| crystal | symmetry | system | theory | result |
|---|---|---|---|---|
| ZnSn$_2$Cl$_6$ | No. 14 | - | r²SCAN+rVV10 | formation energy per atom -1.26 eV/atom |
| Ga(OH)F$_2$ | No. 15 | - | r²SCAN+rVV10 | cell volume per atom 9.0 Å3/atom |
| LaEuZr$_2$N$_4$ | No. 166 | - | DFT-r2SCAN | modulus of elasticity in shear 124 GPa; tensile modulus 302 GPa |
| Mg$_2$IrH$_5$ | No. 63 | gap: HSE06, wavelength: 589, thickness: 500 | r²SCAN+rVV10 with independent particles and HSE06's gap, at long wavelengths | independent-particle refractive index in the long-wavelength limit 2.43; zero-frequency birefringence at the independent-particle level 0.263 |
| Li$_5$In$_2$Te | No. 156 | - | r²SCAN+rVV10 | modulus of elasticity in shear 17.9 GPa; tensile modulus 45 GPa |
| AgAuCl4 | P21/c | - | DFT-HSE06 | theoretical VBM–CBM gap 1.52 eV |
| InVF3 | R-3 | start: HSE06 | spin-polarised G₀W₀@HSE06 (with PBE+U's spin-orbit coupling added) | QP band gap E$_g$ (G0W0/HSE06, with SOC) 3.03 eV; conduction-band-edge exchange splitting ΔE$_{ex}$ (G₀W₀/HSE06 + SOC) 0.00 eV |
| La$_2$Mn$_2$O$_2$S$_3$ | No. 119 | double counting: following, kelvin: 600 | PBEsol+DMFT at 600 K, paramagnetic | paramagnetic bandgap E$_g$ calculated with DMFT 2.8 eV; maximum persistent local magnetic moment along one axis in the paramagnetic state (DMFT) 4.7 Bohr magnetons; maximum root-mean-square z component of the instantaneous local moment in DMFT 4.76 Bohr magnetons |